Crystal & Space group & Case & Functional & Remark & Enthalpy of formation [eV atom⁻¹] \\
\hline
MnMoCo2Ni4 & P4/mmm, No. 123 & superlattice with 1/1 periodicity & BLYP & doubtful: it includes the strain energy of another functional's geometry & 0.00 \\
V3Cr3Au2 & R-3, No. 148 & superlattice with 2/2 periodicity & SevenNet-0 (machine-learned potential) & - & 0.09 \\